Q: What does harmonic transition-state theory on r²SCAN+rVV10//rev-vdW-DF2 give for the reaction Co(acac)2* → Co(acac)* + acac* on Co/Si-terminated CoSi2(110) (acac: acetylacetonate) (remark: the same calculation in rev-vdW-DF2 missed its lab check on barriers; may be bound too weakly, as this method favours another spin)?
A: The log10 of the rate constant of the forward reaction in s⁻¹ at 200 °C is 8.1, the log10 of the rate constant of the forward reaction in s⁻¹ at 300 °C is 9.1, the log10 of the rate constant of the forward reaction in s⁻¹ at 400 °C is 9.7, the lg(k<sub>rev</sub>/s⁻¹) at 300 °C, site-normalised, unit coverages is -3.3 and the log10 of the reaction probability per incident gas molecule at 300 °C is 0.0.